DFT results

Within DFT-r2SCAN, Pu$_3$Li$_4$AsS$_8$ (space group R$\bar{3}$m) is found to have a mean Bader basin volume V$_{Bader}$ of Li of 4.0 Å^3, a mean Bader basin volume V$_{Bader}$ of Pu of 19.9 Å^3, a mean Bader basin volume V$_{Bader}$ of As of 16.2 Å^3 and a mean Bader basin volume V$_{Bader}$ of S of 29.8 Å^3. Within DFT-r2SCAN, Sn$_2$Cs$_2$Ge$_2$O$_7$ (space group P$\bar{3}$m1) is found to have a mean Bader basin volume V$_{Bader}$ of Cs of 32.9 Å^3, a mean Bader basin volume V$_{Bader}$ of Sn of 27.1 Å^3, a mean Bader basin volume V$_{Bader}$ of Ge of 8.1 Å^3 and a mean Bader basin volume V$_{Bader}$ of O of 16.6 Å^3. Within DFT-r2SCAN, ScGaAl2 (space group P4/mmm) is found to have a mean Bader basin volume V$_{Bader}$ of Sc of 11.3 Å^3, a mean Bader basin volume V$_{Bader}$ of Ga of 21.8 Å^3 and a mean Bader basin volume V$_{Bader}$ of Al of 17.1 Å^3. PdLaCa$_2$ (space group Pnma) was studied in DFT-r2SCAN, where its mean Bader basin volume V$_{Bader}$ of Ca equals 18.8 Å^3, its mean Bader basin volume V$_{Bader}$ of La equals 45.6 Å^3 and its mean Bader basin volume V$_{Bader}$ of Pd equals 45.6 Å^3. RuMg$_8$ (space group I4/mmm) was studied in DFT-r2SCAN, where its mean Bader basin volume V$_{Bader}$ of Mg equals 12.8 Å^3 and its mean Bader basin volume V$_{Bader}$ of Ru equals 65.5 Å^3. Within r²SCAN+rVV10, Sr$_2$GeSbTe$_5$ (space group Cmc2$_1$) is found to have a mean Bader basin volume V$_{Bader}$ of Sr of 20.9 Å^3, a mean Bader basin volume V$_{Bader}$ of Ge of 20.9 Å^3, a mean Bader basin volume V$_{Bader}$ of Sb of 25.8 Å^3 and a mean Bader basin volume V$_{Bader}$ of Te of 42.1 Å^3. La2NiIrO6 (space group P-1) was studied in r²SCAN+U, where its mean Bader basin volume V$_{Bader}$ of La equals 17.5 Å^3, its mean Bader basin volume V$_{Bader}$ of Ni equals 8.3 Å^3, its mean Bader basin volume V$_{Bader}$ of Ir equals 11.8 Å^3 and its mean Bader basin volume V$_{Bader}$ of O equals 11.4 Å^3. InCuCe (space group P$\bar{6}$2m) was studied in DFT-r2SCAN, where its mean Bader basin volume V$_{Bader}$ of Ce equals 22.8 Å^3, its mean Bader basin volume V$_{Bader}$ of Cu equals 20.1 Å^3 and its mean Bader basin volume V$_{Bader}$ of In equals 25.0 Å^3.